Ga diffusion along the Σ11 (113)[1-10] symmetric tilt grain boundary in fcc Ir was studied in DFT (PBEsol) (remark: the same calculation in r2SCAN missed its lab check), where its segregation energy relative to the most stable site in bulk Ir (negative = favourable) equals -0.36 eV.